orthorhombic MgSnP2C2 in Pmm2
functional: PET-OMAD-S (machine-learned potential)
remark: doubtful: it relaxed to a cell whose proportions differ from the given one's by over 8%
formation energy from the elements: 0.31 eV per atom

hexagonal Ca6GaN5 in P6_3/mcm
functional: PBEsol+D3
orientationally averaged effective hole mass (harmonic average): 2.236 m₀

tetragonal ScSbO4 in I4_1/amd
functional: MACE-MPA-0 (machine-learned potential)
elastic tensor component C44: 44.50 GPa
Poisson's ratio (Voigt–Reuss–Hill average): 0.349
longitudinal sound velocity vl (polycrystalline): 6.766 km s⁻¹
transverse sound velocity vt of the polycrystalline aggregate: 3.261 km s⁻¹
Debye temperature from elastic constants: 459.4 K

orthorhombic ordered AlSb0.75As0.25 in Amm2, +0.8% biaxial strain in the (001) plane
functional: PET-OMAD-S (machine-learned potential)
total energy per atom referenced to zero strain: 0.880 meV per atom
half-trace of the in-plane stress tensor (compression negative): 0.639 GPa

ZrWTi2C4 in R-3m
functional: GGA-PBEsol
cell length a: 3.110 Å
unit cell dimension c: 30.53 Å
ρ: 8.157 g/cm3
nearest-neighbor distance averaged over all atoms: 2.182 Å
d_min(Ti–first shell): 2.163 Å
d_max from Ti to its first coordination shell: 2.187 Å

orthorhombic TaWMo2S8 in Pmm2, +1.6% uniaxial strain along [001]
functional: GFN1-xTB (tight binding)
volume per atom: 17.3 A^3/atom

monoclinic ordered In0.75Ga0.25N in Cm
functional: DFT-LDA
remark: doubtful: the gap is so narrow that the bands may be crossed or inverted
calculated energy band gap: 0.12 eV

Ba2BiTaO6 in R-3, -3% biaxial strain in the (0001) plane
functional: vdW-DF2
orientationally averaged effective hole mass (harmonic average): 0.454 m₀
total energy per atom referenced to zero strain: 20.33 meV per atom
half-trace of the in-plane stress tensor (compression negative): -6.269 GPa

RbYCr2O6 in P4/mmm, -1.2% uniaxial strain along [100]
functional: RPBE
total DOS at the Fermi energy: 0.350 states/eV per atom
spin polarization near EF: 100 %
maximum site-projected spin moment: 1.905 Bohr magnetons

hexagonal Zr3Bi in P6_3/mmc
functional: r2SCAN meta-GGA
N(E) within ~0.2 eV of EF: 1.177 states/eV per atom

trigonal Mo2SSe2Te in P3m1, -1.6% biaxial strain in the (0001) plane
functional: PBE+D3(BJ)
min. optical phonon freq. at Γ (imag. as negative): 32.24 1/cm

rhombohedral Ge6SiC3 in R3m
functional: rev-vdW-DF2
volume per atom: 16.1 A^3/atom